AlF3(s) (R-3c), etch reaction AlF3(s) + 2 NH3(g) → AlF(NH2)2(g) + 2 HF(g)
functional: rev-vdW-DF2//r2SCAN+rVV10
remark: only r2SCAN+rVV10 has a lab check's verdict
overall reaction energy per atom removed: 4.66 eV